compound	space group	system	method	surface energy γ [J/m2]
Sr5Bi2Sb2	Cmce	(010) surface	r2SCAN+rVV10	0.7